Computed values

* amorphous In-Ga-Zn oxide (In:Ga:Zn = 2:1:1), O atom (bonded to 3 In; 3.02 Å from the defect) at an O vacancy (charge 0; the missing O was bonded to 1 In, 1 Ga and 1 Zn; nearest metals Ga at 1.4 Å, In at 1.8 Å, Zn at 2.0 Å, In at 3.6 Å and In at 3.8 Å): HSE06 on r²SCAN geometries (remark: such values missed their lab check; a learned potential made the glass) NQCC C_Q for ¹⁷O 5.29 MHz